Computed values

Formula, Case, Theory, Remark, Result
7 at.% F-doped silica glass (SiOF) modeled as Si36F8O68, one NH3 molecule, rev-vdW-DF2 on r2SCAN+rVV10 geometries, not checked against measurements; the glass is a bond-switching model; in some cells a lower path may be missing, "barrier to permeation (highest point of the easiest path through the glass, relative to the free gas, median over 5 cells) 0.21 eV; barrier to diffusion (highest point of the easiest path through the glass, relative to the lowest site, median over 5 cells) 0.77 eV"
amorphous SiO2, "one NH3 molecule, at one cell's bottleneck, in a ring of 10 Si and 10 O atoms, centred 2.48 Å from the nearest atom of the undisturbed glass, closest contact H to O 2.11 Å", PBE0-D3(BJ) on r2SCAN+rVV10 geometries, not checked against measurements; a learned potential made the glass; a lower path may be missing, "barrier to permeation (highest point of the easiest path through the glass, relative to the free gas) 0.07 eV; barrier to diffusion (highest point of the easiest path through the glass, relative to the lowest site) 0.82 eV"
organosilicate glass (SiCOH) with two methyl groups to three Si (modelled as Si27C18O45H54), "one Ne atom, at one cell's bottleneck, centred 1.91 Å from the nearest atom of the undisturbed glass, closest contact Ne to H 2.45 Å", r2SCAN on r2SCAN+rVV10 geometries, not checked against measurements; the glass is a bond-switching model; a lower path may be missing, "barrier to permeation (highest point of the easiest path through the glass, relative to the free gas) 0.06 eV; barrier to diffusion (highest point of the easiest path through the glass, relative to the lowest site) 0.12 eV"
borophosphosilicate glass with a 3:2:14 molar ratio of boron to phosphorus to silicon (model composition Si28B6P4O75), "one Xe atom, at the migration bottleneck of one glass model, centred 1.57 Å from the nearest atom before gas insertion, tightest contact 2.83 Å from guest Xe to host O", r2SCAN on r2SCAN+rVV10 geometries, not checked against measurements; the glass is a bond-switching model; a lower path may be missing, "barrier to permeation (highest point of the easiest path through the glass, relative to the free gas) 2.84 eV; barrier to diffusion (highest point of the easiest path through the glass, relative to the lowest site) 2.47 eV"
a-SiO2 with OH:Si = 1:6 (Si36O75H6 cell), "one He atom, single-cell bottleneck in a ring containing 7 silicon and 7 oxygen atoms, center-to-nearest-atom distance 2.19 Å in the pristine glass, closest approach 2.42 Å between He and O", rev-vdW-DF2 on r2SCAN+rVV10 geometries, not checked against measurements; the glass is a bond-switching model, "barrier to permeation (highest point of the easiest path through the glass, relative to the free gas) 0.19 eV; barrier to diffusion (highest point of the easiest path through the glass, relative to the lowest site) 0.25 eV"
organosilicate glass (SiCOH) with CH3/Si = 1 (Si22C22O33H66 model), "one CO molecule, at the migration bottleneck of one glass model, centred 1.36 Å from the nearest atom before gas insertion, tightest contact 2.55 Å from guest C to host H", PBE0-D3(BJ) on r2SCAN+rVV10 geometries, "not checked against measurements; the glass is a bond-switching model; a lower path may be missing; the top is approximate, as no saddle converged", "barrier to permeation (highest point of the easiest path through the glass, relative to the free gas) 0.13 eV; barrier to diffusion (highest point of the easiest path through the glass, relative to the lowest site) 0.36 eV"
methylated silica glass (SiCOH) with three Si atoms per methyl group (simulation cell Si30C10O55H30), "one H2O molecule, at the migration bottleneck of one glass model, centred 0.85 Å from the nearest atom before gas insertion, tightest contact 1.95 Å from guest H to host O", r2SCAN+rVV10, not checked against measurements; the glass is a bond-switching model; a lower path may be missing, "barrier to permeation (highest point of the easiest path through the glass, relative to the free gas) -0.01 eV; barrier to diffusion (highest point of the easiest path through the glass, relative to the lowest site) 0.49 eV; zero-point correction to the barrier to permeation 0.07 eV"
amorphous organosilica (SiCOH) with a quarter of its siloxane linkages replaced by Si-CH2-Si (represented by Si32C16O48H32), "one Xe atom, in the ring of 10 Si, 3 C and 7 O atoms forming one cell's bottleneck, centered 1.27 Å from the closest atom of the undeformed glass, with a closest contact of 2.57 Å between Xe and H", r2SCAN on r2SCAN+rVV10 geometries, not checked against measurements; the glass is a bond-switching model, "barrier to permeation (highest point of the easiest path through the glass, relative to the free gas) 2.30 eV; barrier to diffusion (highest point of the easiest path through the glass, relative to the lowest site) 2.40 eV"
"a-SiOC (9 at.% C, H-free, Si42C10O64 supercell)", "one HCl molecule, diffusion bottleneck of a single cell, in an Si10C1O9 ring, centered 2.32 Å from the closest atom of the guest-free glass, closest contact d(H–O) = 1.65 Å", r2SCAN on r2SCAN+rVV10 geometries, "not checked against measurements; the glass is a bond-switching model; for the intact gas, which may also react with the glass; the top is approximate, as no saddle converged", "barrier to permeation (highest point of the easiest path through the glass, relative to the free gas) 0.91 eV; barrier to diffusion (highest point of the easiest path through the glass, relative to the lowest site) 1.16 eV"
Si3N4 (amorphous), "one H2 molecule, single-cell bottleneck in a ring containing 4 silicon and 4 nitrogen atoms, center-to-nearest-atom distance 1.65 Å in the pristine glass, closest approach 1.89 Å between H and N", rev-vdW-DF2 on r2SCAN+rVV10 geometries, "not checked against measurements; a learned potential made the glass; for the intact gas, which may also react with the glass", "barrier to permeation (highest point of the easiest path through the glass, relative to the free gas) 3.18 eV; barrier to diffusion (highest point of the easiest path through the glass, relative to the lowest site) 2.80 eV"
amorphous Si:H at 10 at.% H concentration (cell composition H12Si108), "one Ar atom, bottleneck in one amorphous cell, ringed by 16 Si atoms, centred 1.36 Å from the closest atom of the unperturbed matrix, shortest contact d(Ar–H) = 2.23 Å", r2SCAN on r2SCAN+rVV10 geometries, not checked against measurements; a learned potential made the glass, "barrier to permeation (highest point of the easiest path through the glass, relative to the free gas) 2.21 eV; barrier to diffusion (highest point of the easiest path through the glass, relative to the lowest site) 1.84 eV"
amorphous Si4O5N2, one He atom, rev-vdW-DF2 on r2SCAN+rVV10 geometries, not checked against measurements; a learned potential made the glass, "barrier to permeation (highest point of the easiest path through the glass, relative to the free gas, median over 5 cells) 0.41 eV; barrier to diffusion (highest point of the easiest path through the glass, relative to the lowest site, median over 5 cells) 0.47 eV"
amorphous SiOCN containing 11 atomic percent hydrogen (modeled as Si40O40N18C10H14), "one Xe atom, migration bottleneck in a single cell, within a ring of 9 Si, 2 C, 4 N and 3 O, nearest atom of the unperturbed glass 1.67 Å from the center, Xe–H the shortest contact at 2.48 Å", PBE0-D3(BJ) on r2SCAN+rVV10 geometries, not checked against measurements; the glass is a bond-switching model, "barrier to permeation (highest point of the easiest path through the glass, relative to the free gas) 2.31 eV; barrier to diffusion (highest point of the easiest path through the glass, relative to the lowest site) 2.76 eV"
phosphosilicate glass with one P to eight Si (modelled as Si32P4O74), "one CO molecule, at one cell's bottleneck, centred 2.21 Å from the nearest atom of the undisturbed glass, closest contact O to O 2.53 Å", PBE0-D3(BJ) on r2SCAN+rVV10 geometries, not checked against measurements; the glass is a bond-switching model, "barrier to permeation (highest point of the easiest path through the glass, relative to the free gas) 0.76 eV; barrier to diffusion (highest point of the easiest path through the glass, relative to the lowest site) 1.10 eV"